compound, case, functional, quadrupole coupling eQVzz/h of ²⁵Mg [MHz], field-gradient asymmetry η, net spin on the atom (in its Voronoi cell) [electrons]
rock-salt magnesium oxide, "technetium-on-magnesium substitution (Tc_Mg), charge +1, spin 1, about D4h symmetry, nucleus: Mg with 6 O at 2.07 to 2.14 Å, 3.02 Å from the atom with the most spin, mean of 8 alike", hybrid DFT (HSE06), -1.40, 0.83, 0.002